{"compound": "zinc-blende magnesium telluride", "system": "(111)-plane biaxial strain: -2%", "method": "DFT (r2SCAN)", "lattice constant a [Å]": 6.410, "calculated density [g/cm³]": 3.834, "⟨dNN⟩ [Å]": 2.771, "shortest Te nearest-neighbour distance [Å]": 2.771, "maximum first-shell Te–neighbour separation r_max [Å]": 2.791, "strain along the (111) plane normal [%]": 1.547, "measured": "unstrained MgTe (phase not stated): density 3.86 g/cm³; unstrained MgTe (zincblende, F-43m): a = 6.42 Å"}
{"compound": "rhombohedral Zr2In2N", "space_group": "R-3m", "method": "MACE-MPA-0 (machine-learned potential)", "remark": "without LO-TO splitting", "highest optical phonon frequency at Γ [cm^-1]": 440}
{"compound": "monoclinic SiGe", "space_group": "C2/c", "method": "r2SCAN+rVV10", "V/N [Å³ per atom]": 21}
{"compound": "trigonal Na3HF2", "space_group": "P-3m1", "method": "MS0", "remark": "doubtful", "direction-averaged hole mass mh (harmonic mean) [m₀]": 1.964}
{"compound": "monoclinic Nb6C5", "method": "r2SCAN+SOC", "formation energy per atom [eV per atom]": -0.8}
{"compound": "GaAl4PSb4", "space_group": "R3m", "system": "+1% biaxial strain in the (0001) plane", "method": "MACE-MPA-0 (machine-learned potential)", "lowest zone-centre optic mode frequency (negative when imaginary) [cm^-1]": 36.78}
{"compound": "trigonal Y3BiSe4F4", "space_group": "P3m1", "method": "rVV10", "elastic stiffness constant C33 [GPa]": 88.58, "elastic stiffness constant C44 [GPa]": 31.49, "ω_max(Γ) of the simulation cell [cm^-1]": 352.6, "formation energy referenced to the P3m1 phases of BiSeF and YSeF [meV per atom]": -7.305, "Poisson's ratio (Hill)": 0.296, "aggregate compressional wave velocity VP [km s⁻¹]": 4.383}
{"compound": "tetragonal Li3BrI2", "space_group": "I4/mmm", "method": "DFT (r2SCAN)", "V/N [Å³ per atom]": 25}
{"compound": "trigonal Sc2AuGa3", "space_group": "P3m1", "method": "hybrid DFT (HSE06)", "formation energy per atom [eV per atom]": -0.7}
{"compound": "orthorhombic Sc2Ni3Rh3B4", "space_group": "Cmmm", "method": "r2SCAN-L", "remark": "doubtful: the cell and its end members may not have kept one structure", "formation energy referenced to the P6/mmm phases of ScRh3B2 and ScNi3B2 [meV per atom]": 15.10}
{"compound": "Fe2P-type Pd2Ge", "system": "(0001)-plane biaxial strain: -1%", "method": "rev-vdW-DF2", "V/N [Å³ per atom]": 15}
{"compound": "orthorhombic SrMg2PtPb", "space_group": "Fmm2", "method": "N12", "V/N [Å³ per atom]": 25}
{"compound": "α′-CoFe", "method": "r2SCAN+rVV10", "electronic DOS in a window of about ±0.4 eV centered on the Fermi energy [states/eV per atom]": 0.433, "spin polarization near the Fermi level [%]": -38.34, "max. atomic spin moment ms [Bohr magnetons]": 3.095, "measured": "ordered moment 2.9 μB (for Fe, ordered alloy, neutron diffraction and magnetometer)"}
{"compound": "Heusler NbCo2Al", "system": "+3% shear deformation between [001] and [110]", "method": "DFT (r2SCAN)", "net spin moment [Bohr magnetons per atom]": 0.5, "measured": "unstrained NbCo2Al (Fm-3m): saturation moment per atom 0.338 μB (at 4.2 or 5 K)"}
{"compound": "hexagonal NaAgLiSb", "space_group": "P6_3mc", "system": "(0001)-plane biaxial strain: +0.5%", "method": "DFT (PBEsol)", "lowest zone-centre optic mode frequency (negative when imaginary) [cm^-1]": 40.13}
{"compound": "cubic CaMg3Si2", "space_group": "Pn-3m", "method": "r2SCANh", "theoretical bandgap [eV]": 0.9}
{"compound": "tetragonal TaFeRh2", "space_group": "P4/mmm", "method": "DFT (PBEsol)", "incompressibility [GPa]": 240}
{"compound": "fluorite cadmium(II) fluoride", "space_group": "Fm-3m", "system": "uniaxial [111] strain of -2.25%", "method": "DD-r2SCANH", "theoretical bandgap [eV]": 7.4, "measured": "unstrained CdF2 (Fm-3m): band gap 8.0 eV (approximate)"}
{"compound": "rhombohedral CsLi2BiBr6", "space_group": "R-3", "system": "(10-10)-plane biaxial strain: -1%", "method": "DFT (r2SCAN)", "εs": 9}
{"compound": "trigonal Ag3AuSn2", "space_group": "P-3m1", "system": "keeping the Pd3AuSn2 lattice", "method": "HISS", "electronic DOS in a window of about ±0.2 eV centered on the Fermi energy [states/eV per atom]": 0.277}
{"compound": "monoclinic hafnium titanate (HfTiO4)", "space_group": "P2/c", "system": "keeping the HfZrO4 lattice", "method": "DFT (r2SCAN)", "⟨dNN⟩ [Å]": 2.021, "mean distance between the titanium site and the 6 closest atoms [Å]": 2.044}
{"compound": "Pt2Al", "space_group": "Fm-3m", "method": "r2SCAN-L", "electronic DOS in a window of about ±0.2 eV centered on the Fermi energy [states/eV per atom]": 0.312, "average electron speed at the Fermi level [10⁵ m/s]": 9.598}
{"compound": "Zr3S4Te2", "space_group": "P-3m1", "system": "+1% biaxial strain in the (0001) plane", "method": "r2SCAN+rVV10", "lattice constant a [Å]": 3.806, "unit-cell parameter c [Å]": 18.55, "calculated density [g/cm³]": 4.690, "⟨dNN⟩ [Å]": 2.648, "shortest Te nearest-neighbour distance [Å]": 2.912, "maximum first-shell Te–neighbour separation r_max [Å]": 2.912}
{"compound": "cubic K2NaBi", "space_group": "F-43m", "system": "keeping the K2NaSb lattice", "method": "PBE0-1/3", "theoretical min. direct gap [eV]": 1.795}
{"compound": "ScIn2N3", "space_group": "P-3m1", "system": "-0.5% biaxial strain in the (0001) plane", "method": "QSGW", "theoretical bandgap [eV]": 2.4}
{"compound": "trigonal PbCdSSe", "space_group": "P3m1", "method": "DFT (LDA)", "direction-averaged hole mass mh (harmonic mean) [m₀]": 0.675}
{"compound": "rhombohedral Ba3Sc4O9", "space_group": "R-3", "method": "optB86b-vdW", "remark": "doubtful: it includes the strain energy of another functional's geometry", "formation energy per atom [eV per atom]": -3.5}
{"compound": "Ta3NbHf2C6", "space_group": "P3m1", "system": "on the lattice of Ta3NbTi2C6", "method": "DFT (LDA)", "electronic DOS in a window of about ±0.4 eV centered on the Fermi energy [states/eV per atom]": 0.276}
{"compound": "trigonal TaReS2Se2", "space_group": "P3m1", "method": "rVV10", "remark": "without LO-TO splitting", "highest optical phonon frequency at Γ [cm^-1]": 361}
{"compound": "rhombohedral cadmium cyanamide (CdCN2)", "space_group": "R-3m", "method": "DD-r2SCANH", "theoretical min. direct gap [eV]": 4.362}
{"compound": "tetragonal BaCu2Si2N", "space_group": "I4/mmm", "method": "DFT (PBEsol)", "electronic DOS in a window of about ±0.2 eV centered on the Fermi energy [states/eV per atom]": 0.303, "isotropic shear modulus μ (Hill approximation) [GPa]": 49.28, "polycrystalline Young's modulus (Hill) [GPa]": 127.8, "elastic stiffness constant C11 [GPa]": 160.2, "elastic stiffness constant C12 [GPa]": 56.83, "elastic stiffness constant C13 [GPa]": 75.50}
{"compound": "La5YSnSiC2", "space_group": "Immm", "method": "DFT (PBEsol)", "formation energy per atom [eV per atom]": -0.4}